Computed values

crystal & space group & system & functional & remark & quadrupolar coupling constant χ of oxygen-17 [MHz] & Voronoi spin population of the atom [electrons] \\
\hline
monoclinic HfO$_{2}$ & - & O-site C complexed with Hf-site Ba, charge +1, spin 1/2, on the O site with 3 Hf at a mean 2.08 Å, about C1 symmetry, nucleus: O with 1 C at 1.42 Å and 3 Hf at 2.21 to 2.35 Å, 1.42 Å from the atom with the most spin & r²SCAN on HSE06 geometries & this charge is never the stable one & -7.52 & 0.085 \\
HfZrO$_{4}$ (hafnium zirconium oxide) & Pc, no. 7 & O vacancy complexed with Hf-site Y, polar orthorhombic phase, Hf and Zr in alternate (001) planes, charge 0, spin 1/2, on the O site with 2 Hf and 1 Zr at a mean 2.11 Å, about C1 symmetry, nucleus: O with 2 Zr at 2.08 to 2.19 Å, 1 Hf at 2.10 Å and 1 Y at 3.02 Å, 4.75 Å from the atom with the most spin & r²SCAN on HSE06 geometries & - & -1.32 & 0.039 \\